{"formula": "ordered Hf0.5Zr0.5O2", "sg": "Pc", "case": "H–C defect pair (H(i)–C(O)), O site, 1 Hf + 2 Zr neighbours at a mean 2.11 Å, net moment 0 μB at charge +3 and 1 μB at charge +2, metastable form at charge +2", "xc": "HISS", "remark": "it has rearranged away from the named sites; one charge is never the lowest (negative U); such values missed their lab check", "vertical emission energy for radiative electron capture at charge state +3 [eV]": 0.35, "vertical excitation energy from the defect level to the CBM, initial charge state +2 [eV]": 5.75}
{"formula": "α-quartz SiO2", "sg": "P3_221", "case": "Mg–F defect pair (MgSi–FO), total magnetization (μB): 0 for q = +1, 1 for q = 0", "xc": "HISS", "remark": "it has rearranged away from the named sites; a lower electronic state was found; such values missed their lab check", "vertical emission energy for radiative electron capture at charge state +1 [eV]": 0.99, "optical ionization energy (vertical) for hole detrapping from charge +1 [eV]": 7.98}
{"formula": "monoclinic HfO2", "sg": "P21/c", "case": "Nb on Hf's site next to interstitial H, net spin 1 μB at charge -1 and 2 μB at charge -2, in a metastable form at charge -1", "xc": "HISS", "remark": "the pair isn't bound at some charges; the host also self-traps holes; such values missed their lab check", "E_em for hole capture at q = -2 (vertical, if radiative) [eV]": 4.19, "optical ionization energy (vertical) for hole detrapping from charge -1 [eV]": 6.32}
{"formula": "4H-SiC", "sg": "P63mc", "case": "Al on Si's site next to Al on Si's site, on the quasi-cubic site of Si and the quasi-cubic site of Si, net spin 2 μB at charge 0 and 1 μB at charge -1, in a metastable form at charge -1", "xc": "hybrid DFT (HSE06)", "remark": "the spin is unsure; such energies were too low in their lab check", "vertical emission energy for radiative electron capture at charge state 0 [eV]": 2.88, "optical ionization energy (vertical) for hole detrapping from charge 0 [eV]": 0.26}